{"formula": "gas-phase reaction SiCl3(OAc) → SiCl3 + OAc", "xc": "PBE0-D3(BJ)", "remark": "not checked against measurements", "bond dissociation enthalpy at 298 K [kJ mol⁻¹]": 452.6, "reaction entropy change at 298 K, 1 bar [J/(mol K)]": 192}
{"formula": "HfO2 on Si(110) with an interfacial SiO2 layer", "case": "Hf atom (bonded to 6 O at 1.97 to 2.26 Å; bonded to the added O; 0.3 Å into the amorphous SiO2 from the SiO2/HfO2 interface nearest the channel's lower face) at interstitial O (charge -2; 0.8 Å into the amorphous HfO2 from the SiO2/HfO2 interface nearest the channel's lower face) in a stack", "xc": "r²SCAN ΔSCF on HSE06 geometries", "remark": "atoms' shifts narrowly missed their lab check; one small model of the interface; includes a wider rearrangement of the stack; a final state kept from drawing electrons into an empty level; the frozen core made Hf's shifts 21% too large in test molecules; includes this model's interface dipole", "Hf 4f core-level shift with respect to the mean binding energy in the interior of a-HfO2 without the defect [eV]": -0.26}
{"formula": "Ti at the Cu(111)/Ti-terminated TiN(111) coincidence interface", "case": "most stable interstitial site, one solute atom per 0.66 nm², matched at 4:3 surface cells, rotated by 30°, TiN strained by -2.4% and -2.4%", "xc": "DFT-r2SCAN", "remark": "not checked against measurements; an idealized interface, with no sites tried inside the TiN", "segregation energy relative to a substitutional site in bulk Cu (negative = favorable segregation) [eV]": 1.05}
{"formula": "reactant complex of the gas-phase oxidative addition Ru(Me-amd)2(CO) + HCl → RuH(Me-amd)2Cl(CO)", "case": "singlet; Me-amd: N,N'-dimethylacetamidinate", "xc": "r²SCAN-D4//ωB97X-D3(BJ)", "remark": "not checked against measurements", "ΔH(298 K) relative to separated reactants [kJ mol⁻¹]": -24.0}